DFT results

With HSE06 on r2SCAN+rVV10 geometries, we obtain for a free-standing (100) slab of monoclinic (P21/c) ZrO2 with 6 cation layers (each face with 2 extra O in peroxide form per 28 Å² surface cell) (remark: not checked against measurements; the k-mesh can miss a band edge) an E_ea relative to the bulk conduction-band edge (mean of both sides) of 4.79 eV.
With one-shot HSE06 on r2SCAN+rVV10 orbitals and geometries, we obtain for a free-standing α-PbO2-type (Pbcn) TiO2(110) slab with 5 cation layers (indexing cell: 4.5 × 5.5 × 4.9 Å, adsorbates: none) (remark: not checked against measurements; one-shot gaps come out too wide in this compound; the k-mesh can miss a band edge) a mean of the top- and bottom-surface EAs of 3.62 eV and a theoretical VBM–CBM gap (counting any surface states) of 4.6 eV.
Calculations on a free-standing (100) slab of monoclinic (P21/c) HfO2 with 6 cation layers (exchange of one O for 2 F on both faces, 2 per face per 27 Å² cell) with r2SCAN+rVV10 (remark: not checked against measurements; the k-mesh can miss a band edge) yield an E_ea relative to the bulk conduction-band edge (mean of both sides) of 3.00 eV.
Calculations on a freestanding (001)-oriented rutile SnO2 (P42/mnm) film 5 cation layers thick (pristine surface) with one-shot HSE06 on r2SCAN+rVV10 orbitals and geometries (remark: not checked against measurements; a one-shot gap may be too wide; the k-mesh can miss a band edge) yield an E_ea relative to the bulk conduction-band edge (mean of both sides) of 4.74 eV.
Calculations on a freestanding (110)-oriented film of rocksalt MgO (Fm-3m, 10 cation layers thick) (2×2 cell, with 2 × (O replaced by 2 F) on each face per 50 Å² cell) with r2SCAN+rVV10 (remark: not checked against measurements; the k-mesh can miss a band edge) yield an E_ea relative to the bulk conduction-band edge (mean of both sides) of 1.92 eV.
With one-shot HSE06 on r2SCAN+rVV10 orbitals and geometries, we obtain for an isolated slab with 2 metal-atom layers built from bulk ferroelectric Pca21 Hf0.5Zr0.5O2 in the (111) orientation (P ∥ c, alternating Hf/Zr planes, 1 × (OH⁻ on the P+ face, H⁺ on the P− face) adsorbed per 45 Å²) (remark: not checked against measurements; sensitive to the arrangement of H; the k-mesh can miss a band edge) an EA (bulk band edge, positive polar face) of 1.94 eV and an electron affinity (EA) based on the bulk conduction band edge, on the face with negative polarisation charge of 1.55 eV.
Calculations on a free-standing (0001) film of 6 cation layers cut from α (corundum, R-3c) Ga2O3 (indexed on a 5.0 × 5.0 × 13.4 Å cell, with 2 H2O taken up on each face per 22 Å² cell) with r2SCAN+rVV10 (remark: not checked against measurements; some molecules are loosely bound and turn easily; sensitive to the arrangement of H; the k-mesh can miss a band edge) yield an E_ea relative to the bulk conduction-band edge (mean of both sides) of 3.90 eV.
With r2SCAN+rVV10, we obtain for a free-standing (100) film of 6 cation layers cut from rock salt (Fm-3m) AlN (bare) (remark: not checked against measurements; the k-mesh can miss a band edge) an E_ea relative to the bulk conduction-band edge (mean of both sides) of -0.72 eV.
With r2SCAN+rVV10, we obtain for a freestanding Al2O3 thin film with (100) surfaces and 6 cation layers derived from the bulk θ structure (C2/m) (indices based on a 11.8 × 2.9 × 5.6 Å unit cell, -2% in-plane biaxial strain, no adsorbates) (remark: not checked against measurements; the k-mesh can miss a band edge) an E_ea relative to the bulk conduction-band edge (mean of both sides) of 1.35 eV.
With one-shot HSE06 on r2SCAN+rVV10 orbitals and geometries, we obtain for a free-standing (111) film of 5 cation layers cut from cubic (fluorite, Fm-3m) CeO2 (with 7 H2O taken up on each face per 51 Å² cell) (remark: not checked against measurements; some molecules are loosely bound and turn easily; sensitive to the arrangement of H; one-shot gaps come out too wide in this compound; the k-mesh can miss a band edge) a mean of the top- and bottom-surface EAs of 2.08 eV and a theoretical VBM–CBM gap (counting any surface states) of 4.5 eV.
Calculations on a free-standing (10-10) film of 6 cation layers cut from wurtzite (P63mc) ZnO (2×1 cell, with 1 H2O taken up on each face per 34 Å² cell) with r2SCAN+rVV10 (remark: not checked against measurements; sensitive to the arrangement of H; the k-mesh can miss a band edge) yield an E_ea relative to the bulk conduction-band edge (mean of both sides) of 4.72 eV.